Computed values

Formula & System & Method & Remark & log10 uptake rate on Cu(111) minus log10 uptake rate on SiOCH at 150 °C & log10 uptake rate on Cu(111) minus log10 uptake rate on SiOCH at 350 °C \\
\hline
bare Cu(111) versus methylated amorphous SiO2 (a model of SiOCH), with 2.8 Si-CH3 and 1.4 OH per nm² & initial uptake of (ethylcyclopentadienyl)(pyrrolyl)ruthenium after the inhibitor (dimethylamino)trimethylsilane (100 Pa; a layer with a one-molecule gap in each cell wherever it stays, which leaves SiOCH with none), precursor at 10 Pa & transition-state theory on r2SCAN+rVV10 (no better than guessing on published processes) & this method missed its lab check on sticking probabilities; first steps on ideal surfaces, not a film's selectivity; one patch of a glass that a learned potential made; the slab may have a lower form; this approach missed its lab check on selectivity; uptake on Cu(111) may be too high & 13.9 & 6.5 \\